## Pt7Cu [Fm-3m], Au substituting for Pt (next to 12 Pt), 1 in 28
r²SCAN results
D(E) averaged from about 0.4 eV below to about 0.4 eV above E_F: 1.096 states/eV per atom

## InB5N4As2 [#8]
GGA-PBEsol results
D(E) averaged from about 0.4 eV below to about 0.4 eV above E_F: 0.114 states/eV per atom

## BaCdOS(11-20) surface [#186], slab thickness = 6.3 Å
PBEsol+D3 results
conduction band minimum below the vacuum level: 2.15 eV

## V2GaC [P63/mmc], Li substituting for Ga, 1 in 8
r²SCAN+rVV10 results
energy of substitution: 1.27 eV

## Sc6Ga2N [#225]
SOGGA results
remark: doubtful: it includes the strain energy of another functional's geometry
E_f: -0.82 eV per atom

## MgI2 [#166], nanosheet, layer count 3
r²SCAN+D3(BJ) results
effective mass of electrons: 0.40 m₀

## WIr2Rh [#38], Au_Ir center (site 2 of 3), 1 in every 16 substituted
HSE12 results
D(E) averaged from about 0.4 eV below to about 0.4 eV above E_F: 0.427 states/eV per atom

## Li2CdSiS4 [#82]
GGA-PBEsol results
incompressibility: 43 GPa

## A15 V3Pd [#223], Na_V center, 1 in every 24 substituted
GGA-PBEsol results
D(E) averaged from about 0.4 eV below to about 0.4 eV above E_F: 1.216 states/eV per atom

## Ga4Al8P11Se [#8]
r²SCAN results
lattice parameter along the a axis: 13.43 angstrom
unit cell dimension b: 7.782 angstrom
cell parameter along the c axis: 11.62 angstrom

## NaMgSb(101) surface [#129], slab thickness = 11.8 Å
GGA-PBEsol results
conduction band minimum below the vacuum level: 4.15 eV

## ZnO [#156], neutral H_i center, 30-atom cell, O-rich growth conditions
HSE results
remark: doubtful: it includes the strain energy of another functional's geometry
formation enthalpy: 1.81 eV

## ScZr2Al [P4/mmm], Hf substituting for Zr, 25% Hf
HSE12 results
D(E) averaged from about 0.4 eV below to about 0.4 eV above E_F: 0.801 states/eV per atom

## Nb3WV2C6 [#6], neutral Vac_C center (site 6 of 6), pure-element reservoirs, 24-atom supercell
GGA-PBEsol results
formation enthalpy: 0.14 eV

## Zr10Ga3Sb3 [#189], neutral V_Ga center, 32-atom simulation cell
r²SCAN results
mean radial shift ⟨Δr⟩ of the defect's first neighbours (negative if inward): 0.015 angstrom
greatest distance moved by any host atom: 0.333 angstrom

## NiAu2Zn, (110) surface slab, around 8 angstroms thick, outermost gold swapped out for silver
rev-vdW-DF2 results
work function: 4.75 eV

## Sc3Zr5N8 [R-3m], neutral Sc vacancy, 32-atom cell
r²SCAN results
mean radial shift ⟨Δr⟩ of the defect's first neighbours (negative if inward): 0.120 angstrom
greatest distance moved by any host atom: 0.131 angstrom

## Pb3CdSSe3 [P1]
r²SCAN results
lattice parameter along the a axis: 4.255 angstrom
unit cell dimension b: 7.334 angstrom
cell parameter along the c axis: 7.385 angstrom

## Y2Sc5InN8 [#12], neutral V_N center (next to 3 Sc and 3 Y), 32-atom simulation cell
r²SCAN results
mean radial shift ⟨Δr⟩ of the defect's first neighbours (negative if inward): 0.078 angstrom
greatest distance moved by any host atom: 0.121 angstrom

## MgCu5 [C2/m]
PET-OMAD-S (machine-learned potential) results
shear modulus (VRH average): 45.85 GPa
Young's modulus (Voigt–Reuss–Hill average): 121.7 GPa
polycrystalline Poisson's ratio ν (Hill average): 0.327
polycrystalline longitudinal elastic wave velocity v_l: 4.810 km/s
isotropic aggregate V_S: 2.440 km/s
θ_D from the mean sound velocity: 352.8 K

## MgYAu2 [#123], neutral V_Y center, 32-atom simulation cell
r²SCAN results
greatest distance moved by any host atom: 0.316 angstrom

## Ru4RhAl5 [P4/mmm]
HSE results
remark: doubtful: it includes the strain energy of another functional's geometry
E_f: -0.95 eV per atom

## Ru2Ni3Cu2(11-20) surface [#160], slab thickness = 3.9 Å
r²SCAN results
D(E) averaged from about 0.2 eV below to about 0.2 eV above E_F: 0.942 states/eV per atom
spin polarization around the Fermi energy: -37.97 %
highest spin magnetic moment among all atomic sites: 0.879 μB

## BaIrSnGe [P4/nmm], (100) surface, 4.2 Å film
DFT-LDA results
remark: doubtful
work function: 3.95 eV

## Sn4S3Se4Te [#160]
HSE results
calculated largest spacing between adjacent energy levels near the Fermi level: 0.641 eV
calculated HOMO-LUMO gap: 0.641 eV

## WMo3S4Te4 [#8]
r²SCAN+D3(BJ) results
lattice parameter along the a axis: 27.46 angstrom
unit cell dimension b: 3.354 angstrom
cell parameter along the c axis: 5.785 angstrom

## BaVRuO6(11-20) surface [#149], slab thickness = 7.7 Å
HSE12 results
remark: not the ground state
highest spin magnetic moment among all atomic sites: 1.294 μB

## La4Ga3Sn [#25], neutral V_Ga center (site 1 of 3), 32-atom simulation cell
r²SCAN results
greatest distance moved by any host atom: 0.088 angstrom

## Ba2OHI [C2/m], (100) surface, 18.2 Å film
r²SCAN+D3(BJ)-ATM results
γ_surf: 0.42 J/m²

## hexagonal GaTe [#194], In_Te center, 1 in every 16 substituted
DFT-LDA results
remark: doubtful: it includes the strain energy of another functional's geometry
energy of substitution: 2.06 eV

## CoNiInSb [P21], (001) surface, 15.3 Å film
HSE results
work function: 4.09 eV

## CoSb2O6 [P-31m]
HLE16 results
remark: not the ground state; doubtful
hole eff. mass (directional harmonic avg.): 6.219 m₀